Calculated properties

r²SCAN+rVV10 run on rhombohedral C60 polymer (carbon) (R-3m) finished: nearest neighbours (C–C) = 1.35 Å